Calculated properties

Task: estimate the r²SCAN result for CoMgSi [No. 129].
Answer: net magnetization 0.00 μB/atom

Task: estimate the r²SCAN result for TlNaF4 [No. 123].
Answer: net magnetization 0.00 μB/atom